Computed values

Within r2SCAN, YRhTe (space group F$\bar{4}$3m, cubic) (-2.4% (111) biaxial strain) (remark: doubtful: two programs disagree under PBEsol) is found to have a longest distance from Te to its first shell of neighbours of 2.871 Å.
BeCdSeTe (space group Pmm2, orthorhombic) (+1% (100) biaxial strain) was studied in HSE06, where its longest distance from Te to its first shell of neighbours equals 2.477 Å and its strain normal to the (100) plane equals -0.703 %.
BiSbTe$_3$ (space group P2/m, monoclinic) (P = 0.5 GPa) was studied in r2SCAN+D3(BJ), where its longest distance from Te to its first shell of neighbours equals 3.217 Å and its change in volume equals -1.638 %.
Within r2SCAN, CdZn$_2$Te$_3$ (space group Cc, monoclinic) (+1.5% (001) biaxial strain) is found to have a longest distance from Te to its first shell of neighbours of 2.853 Å and a strain normal to the (001) plane of -0.970 %.
BeZn$_4$SeTe$_4$ (space group Imm2, orthorhombic) (-0.75% (001) biaxial strain) was studied in r2SCAN, where its longest distance from Te to its first shell of neighbours equals 2.638 Å and its strain normal to the (001) plane equals 0.780 %.
MnTe (space group Cmc2$_1$, orthorhombic) ([100] axis strained uniaxially by +1.6%) was studied in PBEsol, where its longest distance from Te to its first shell of neighbours equals 2.669 Å.
Sc$_2$HfTe$_4$ (space group Cmmm, orthorhombic) (-1% (001) biaxial strain) was studied in r2SCAN, where its longest distance from Te to its first shell of neighbours equals 2.940 Å and its strain normal to the (001) plane equals 0.579 %.
Sn2TiSe4Te2 (space group C2/m) (at 1.5 GPa) was studied in rVV10, where its longest distance from Te to its first shell of neighbours equals 2.805 Å and its change in volume equals -5.123 %.
Within r2SCAN, Ba$_4$SeTe$_3$ (space group Pmmm, orthorhombic) is found to have a longest distance from Te to its first shell of neighbours of 3.570 Å.
Within r2SCAN+rVV10, GeSbTe$_3$ (space group P2$_1$/m, monoclinic) (P = 0.5 GPa) is found to have a longest distance from Te to its first shell of neighbours of 3.112 Å and a change in volume of -1.397 %.
Within HSE06, CaZr$_2$TeO$_8$ (space group Cmmm, orthorhombic) (+3% (001) biaxial strain) is found to have a longest distance from Te to its first shell of neighbours of 2.002 Å and a strain normal to the (001) plane of -1.721 %.
Within r2SCAN, BaSr$_2$CaTe$_4$ (space group P2/m, monoclinic) (+0.5% (100) biaxial strain) is found to have a longest distance from Te to its first shell of neighbours of 3.431 Å and a strain normal to the (100) plane of -0.441 %.
Within HSE06, SnSTe (space group I212121) (-3% uniaxial strain along [100]) is found to have a longest distance from Te to its first shell of neighbours of 2.743 Å and a mean transverse strain of 0.611 %.
Within r2SCAN+D3(BJ), HfTeSe (space group C2/m) (at 6 GPa) is found to have a longest distance from Te to its first shell of neighbours of 2.836 Å and a change in volume of -13.01 %.
Within r2SCAN, BeZn$_4$Se$_2$Te$_3$ (space group Cm, monoclinic) (P = 1 GPa) is found to have a longest distance from Te to its first shell of neighbours of 2.632 Å and a change in volume of -1.677 %.
Ag$_2$CdGeSe$_3$Te (space group Cm, monoclinic) (+0.8% (010) biaxial strain) was studied in r2SCAN, where its longest distance from Te to its first shell of neighbours equals 2.850 Å and its strain normal to the (010) plane equals -0.804 %.